Formula	Case	Theory	Remark	Core-level C 1s binding-energy shift (relative to C bonded to 3 H and C in gaseous Zr(NEtMe)4) [eV]
amorphous SiO<sub>2</sub> bearing 4.1 OH groups per square nanometer	C atom (in C12H34N4Zr; bonded to 3 H and C; 5.1 Å above the adsorbate-free surface's top heavy atom) of reacted Zr(NEtMe)4 (turned into C12H34N4Zr (with H2 from the slab, on O)), 0.69 nm⁻² coverage	HSE06 ΔSCF on r2SCAN+rVV10 geometries	not checked against measurements; one small patch, and a learned potential made the glass; the surface is metastable, as it has a lower form; other products may be lower	1.32